* Ti4C2AsSe [P-6m2, #187]: PBEsol elastic constant C33 321.1 GPa, elastic constant C44 162.6 GPa, Poisson's ratio from the Hill-averaged bulk and shear moduli 0.245, polycrystalline longitudinal sound velocity 7.464 km s⁻¹, polycrystalline shear wave velocity 4.337 km s⁻¹, θD from the mean sound velocity 609.7 K
* ordered Ba0.5Ca0.5Te [R-3m, #166]: r2SCAN elastic constant C33 57.21 GPa, elastic constant C44 27.54 GPa, Poisson's ratio from the Hill-averaged bulk and shear moduli 0.251, polycrystalline longitudinal sound velocity 3.647 km s⁻¹, polycrystalline shear wave velocity 2.103 km s⁻¹, θD from the mean sound velocity 206.7 K
* Nb4ZnAlN2 [P-6m2, #187]: PBEsol elastic constant C33 284.6 GPa, elastic constant C44 125.4 GPa, Poisson's ratio from the Hill-averaged bulk and shear moduli 0.268, polycrystalline longitudinal sound velocity 6.500 km s⁻¹, polycrystalline shear wave velocity 3.660 km s⁻¹, θD from the mean sound velocity 503.9 K
* RbNaTeBr6 [P312, #149]: PBEsol+D4 elastic constant C33 9.47 GPa, elastic constant C44 5.99 GPa, Poisson's ratio from the Hill-averaged bulk and shear moduli 0.373, polycrystalline longitudinal sound velocity 1.972 km s⁻¹, polycrystalline shear wave velocity 0.888 km s⁻¹, θD from the mean sound velocity 90.10 K
* Zr2TaB6 [P6/mmm, #191]: PBEsol elastic constant C33 442.2 GPa, elastic constant C44 258.8 GPa, Poisson's ratio from the Hill-averaged bulk and shear moduli 0.171, polycrystalline longitudinal sound velocity 8.421 km s⁻¹, polycrystalline shear wave velocity 5.307 km s⁻¹, θD from the mean sound velocity 815.9 K
* Ta4Cr3 [I4/mmm, #139]: r2SCAN elastic constant C33 348.9 GPa, elastic constant C44 26.68 GPa, Poisson's ratio from the Hill-averaged bulk and shear moduli 0.413, polycrystalline longitudinal sound velocity 4.512 km s⁻¹, polycrystalline shear wave velocity 1.740 km s⁻¹, θD from the mean sound velocity 237.5 K
* BaPdAlSi2 [I4mm, #107]: PBEsol elastic constant C33 135.2 GPa, elastic constant C44 54.81 GPa, Drude ħω_p (rms average over x, y and z) 4.464 eV, basal-plane Drude plasma energy ħω_p 4.428 eV, c-axis unscreened plasma energy 4.535 eV, directionally averaged resistivity–mean free path product 18.25 10⁻¹⁶ Ω m²
* RhAg4 [I4/m]: HSE06 elastic constant C33 141.9 GPa, elastic constant C44 56.53 GPa, Γ-point frequency of the computational cell's topmost phonon branch 167.3 cm⁻¹, Poisson's ratio from the Hill-averaged bulk and shear moduli 0.347, polycrystalline longitudinal sound velocity 3.928 km s⁻¹, polycrystalline shear wave velocity 1.901 km s⁻¹
* Y3Au2In [P4/mmm, #123]: PBEsol elastic constant C33 107.5 GPa, elastic constant C44 41.91 GPa, Poisson's ratio from the Hill-averaged bulk and shear moduli 0.325, polycrystalline longitudinal sound velocity 3.684 km s⁻¹, polycrystalline shear wave velocity 1.877 km s⁻¹, θD from the mean sound velocity 218.8 K
* V2PdCuS4 [P-3m1]: PBEsol elastic constant C33 468.4 GPa, elastic constant C44 25.12 GPa, Poisson's ratio from the Hill-averaged bulk and shear moduli 0.309, polycrystalline longitudinal sound velocity 5.955 km s⁻¹, polycrystalline shear wave velocity 3.132 km s⁻¹, θD from the mean sound velocity 420.7 K
* ordered W0.25Mo0.75N [P3m1, #156]: PBEsol elastic constant C33 647.4 GPa, elastic constant C44 42.60 GPa, Poisson's ratio from the Hill-averaged bulk and shear moduli 0.396, polycrystalline longitudinal sound velocity 6.287 km s⁻¹, polycrystalline shear wave velocity 2.611 km s⁻¹, θD from the mean sound velocity 389.4 K
* La3As2S [P-3m1, #164]: PBEsol elastic constant C33 110.1 GPa, elastic constant C44 62.86 GPa, Drude ħω_p (rms average over x, y and z) 3.565 eV, basal-plane Drude plasma energy ħω_p 3.645 eV, c-axis unscreened plasma energy 3.398 eV, directionally averaged resistivity–mean free path product 24.99 10⁻¹⁶ Ω m²
* Cs3FBr2 [P-3m1]: PBEsol elastic constant C33 23.77 GPa, elastic constant C44 11.36 GPa, Poisson's ratio from the Hill-averaged bulk and shear moduli 0.327, polycrystalline longitudinal sound velocity 2.352 km s⁻¹, polycrystalline shear wave velocity 1.193 km s⁻¹, θD from the mean sound velocity 117.8 K
* Ag2CdSiS4 [I-42m, #121]: PBEsol elastic constant C33 85.64 GPa, elastic constant C44 23.31 GPa, Poisson's ratio from the Hill-averaged bulk and shear moduli 0.378, polycrystalline longitudinal sound velocity 4.474 km s⁻¹, polycrystalline shear wave velocity 1.981 km s⁻¹, θD from the mean sound velocity 239.2 K
* SrZn2CdGa [I4mm, #107]: PBEsol elastic constant C33 84.90 GPa, elastic constant C44 19.47 GPa, Drude ħω_p (rms average over x, y and z) 5.695 eV, basal-plane Drude plasma energy ħω_p 5.570 eV, c-axis unscreened plasma energy 5.936 eV, directionally averaged resistivity–mean free path product 12.26 10⁻¹⁶ Ω m²
* Ti2Ta2N3 [I4/mmm, #139]: PBEsol elastic constant C33 632.9 GPa, elastic constant C44 131.9 GPa, Poisson's ratio from the Hill-averaged bulk and shear moduli 0.266, polycrystalline longitudinal sound velocity 6.891 km s⁻¹, polycrystalline shear wave velocity 3.889 km s⁻¹, θD from the mean sound velocity 578.2 K